First-principles data

Ba3TiO5 (I4/mcm) (-1% biaxial strain in the (110) plane) was studied in PET-OMAD-S+D3(BJ) (machine-learned potential), where its strain-induced change in total energy equals 1.471 meV per atom and its mean in-plane normal stress in the tension-positive convention equals -1.453 GPa.

Within DFT (LDA), hexagonal MgZnO2 (P-6m2) ((10-10) biaxial strain, ε = -0.5%) is found to have a strain-induced change in total energy of 0.427 meV per atom and a mean in-plane normal stress in the tension-positive convention of -0.869 GPa.

monoclinic CrMo3O12 (Pm) (+1% [010] uniaxial strain) was studied in r2SCAN+rVV10, where its strain-induced change in total energy equals 0.803 meV per atom and its tension-positive uniaxial stress equals 2.157 GPa.

Within rev-vdW-DF2, Sn6SSe5 (Amm2) (-1% biaxial strain in the (001) plane) is found to have a strain-induced change in total energy of 2.166 meV per atom and a mean in-plane normal stress in the tension-positive convention of -1.245 GPa.

Within DFT (PBE), tetragonal Mn6FeNi7 (P4/mmm) ((001) biaxial strain, ε = -1.5%) (remark: doubtful) is found to have a strain-induced change in total energy of -0.203 meV per atom.

tetragonal YSc2GaN4 (P4/mmm) ((001) biaxial strain, ε = -1.5%) was studied in PET-MAD-S 1.6 (machine-learned potential), where its strain-induced change in total energy equals 5.780 meV per atom and its mean in-plane normal stress in the tension-positive convention equals -5.380 GPa.

Within DFT (PBE), an atomically thin sheet of CdZnCl4 (isotropic in-plane strain of +0.5%) is found to have a strain-induced change in total energy of 0.022 meV per atom and a mean normal membrane stress (tension positive) of 0.232 N/m.

orthorhombic MoW2O9 (Cmmm) (ε = +3% along [001], all other strain components zero) was studied in DFT (PBE), where its strain-induced change in total energy equals 20.27 meV per atom and its tension-positive uniaxial stress equals 13.75 GPa.

trigonal LiCaGaAs2 (P3m1) ((0001) biaxial strain, ε = -1.2%) was studied in SevenNet-l3i5+D3(BJ) (machine-learned potential), where its strain-induced change in total energy equals 1.671 meV per atom and its mean in-plane normal stress in the tension-positive convention equals -1.120 GPa.

Within PET-MAD-S 1.6 (machine-learned potential), trigonal CsRbPb2Sn2O7 (P3) (+2% [1-100] uniaxial strain) is found to have a strain-induced change in total energy of 1.151 meV per atom and a tension-positive uniaxial stress of 1.079 GPa.

Ti4CN3 (C2/m) (+1.5% biaxial strain in the (001) plane) was studied in MACE-MPA-0 (machine-learned potential), where its strain-induced change in total energy equals 7.888 meV per atom and its mean in-plane normal stress in the tension-positive convention equals 8.469 GPa.

Within GFN1-xTB (tight binding), orthorhombic Al3P2As (C222) ((001) biaxial strain, ε = +0.8%) is found to have a strain-induced change in total energy of 0.802 meV per atom and a mean in-plane normal stress in the tension-positive convention of 0.747 GPa.

Within MACE-MPA-0 (machine-learned potential), 27R-SiC (-1% [1-100] uniaxial strain) is found to have a strain-induced change in total energy of 1.343 meV per atom and a tension-positive uniaxial stress of -4.053 GPa.

orthorhombic BaPbZr2O6 (Pmm2) (+0.5% [001] uniaxial strain) was studied in PET-OMat-S (machine-learned potential), where its strain-induced change in total energy equals 0.198 meV per atom and its tension-positive uniaxial stress equals 0.824 GPa.

Within DFT (PBEsol), trigonal SiGe7 (P3m1) (-1.5% [0001] uniaxial strain) is found to have a strain-induced change in total energy of 2.214 meV per atom and a tension-positive uniaxial stress of -2.165 GPa.

Within MACE-MPA-0 (machine-learned potential), Ti2NbTa2C5 (R3m) (+1% biaxial strain in the (10-10) plane, other dimensions held) is found to have a strain-induced change in total energy of 4.992 meV per atom and a mean in-plane normal stress in the tension-positive convention of 7.194 GPa.

zinc-blende ZnS (shear strain of +1.2% between the [001] and [110] directions) was studied in Stillinger-Weber (force field), where its strain-induced change in total energy equals 0.210 meV per atom and its shear stress τ equals 0.285 GPa.

ThNi2P2 (P4/nmm) (+0.75% biaxial strain in the (100) plane) was studied in SevenNet-l3i5 (machine-learned potential), where its strain-induced change in total energy equals 1.214 meV per atom and its mean in-plane normal stress in the tension-positive convention equals 1.700 GPa.

ZrTi3N4 (Pm-3m) (+2% uniaxial strain along [001], other dimensions held) was studied in MACE-MPA-0 (machine-learned potential), where its strain-induced change in total energy equals 5.844 meV per atom and its tension-positive uniaxial stress equals 8.602 GPa.

zinc-blende InAs (shear strain of +6.75% between the [001] and [110] directions) was studied in GFN1-xTB (tight binding), where its strain-induced change in total energy equals 7.530 meV per atom and its shear stress τ equals 1.295 GPa.

Within SevenNet-l3i5+D3(BJ) (machine-learned potential), paraelectric SbSI (+2.4% [010] uniaxial strain) is found to have a strain-induced change in total energy of 2.176 meV per atom and a tension-positive uniaxial stress of 0.998 GPa.

zinc-blende SiGe ((110) biaxial strain, ε = +2.4%) was studied in PBE+rVV10L, where its strain-induced change in total energy equals 13.34 meV per atom and its mean in-plane normal stress in the tension-positive convention equals 3.947 GPa.

Within PET-OMAD-S (machine-learned potential), SrCaPt3O8 (R3m) (-2.4% uniaxial strain along [11-20], other dimensions held) is found to have a strain-induced change in total energy of 5.410 meV per atom and a tension-positive uniaxial stress of -5.352 GPa.

Within revPBE, tetragonal In2PAs (P-4m2) ((001) biaxial strain, ε = +3%) is found to have a strain-induced change in total energy of 10.38 meV per atom and a mean in-plane normal stress in the tension-positive convention of 2.034 GPa.

Within SevenNet-l3i5 (machine-learned potential), orthorhombic Al4PAs3 (Pmm2) ((001) biaxial strain, ε = -1.6%) is found to have a strain-induced change in total energy of 3.474 meV per atom and a mean in-plane normal stress in the tension-positive convention of -1.535 GPa.

Within CHGNet 0.3.0 (machine-learned potential), tetragonal BaSrTi2O6 (P4mm) (+3% (001) biaxial strain, out-of-plane dimension fixed) is found to have a strain-induced change in total energy of 24.65 meV per atom and a mean in-plane normal stress in the tension-positive convention of 9.492 GPa.

Within EAM (force field), orthorhombic Fe2Co3Ni3 (Fmmm) (-1.5% [010] uniaxial strain) is found to have a strain-induced change in total energy of 0.452 meV per atom and a tension-positive uniaxial stress of -0.889 GPa.

rhombohedral Bi (R-3m) (ε = +3% along [1-100], all other strain components zero) was studied in MACE-MPA-0 (machine-learned potential), where its strain-induced change in total energy equals 4.978 meV per atom and its tension-positive uniaxial stress equals 1.413 GPa.

cubic CsO4Cl ((001) biaxial strain, ε = +2.4%) was studied in PW91, where its strain-induced change in total energy equals 1.825 meV per atom and its mean in-plane normal stress in the tension-positive convention equals 0.522 GPa.

corundum-type In2O3 (R-3c) (+1.5% shear strain between [1-100] and [0001]) was studied in DFT (PBEsol), where its strain-induced change in total energy equals 0.523 meV per atom and its shear stress τ equals 0.900 GPa.

Within rev-vdW-DF2, orthorhombic Mo2SeTe3 (Imm2) ((010) biaxial strain, ε = +2%) is found to have a strain-induced change in total energy of 9.242 meV per atom and a mean in-plane normal stress in the tension-positive convention of 3.002 GPa.

Within MACE-MPA-0 (machine-learned potential), tetragonal AgInFe2Te4 (I-42m) ((001) biaxial strain, ε = +0.75%) is found to have a strain-induced change in total energy of 0.475 meV per atom and a mean in-plane normal stress in the tension-positive convention of 0.325 GPa.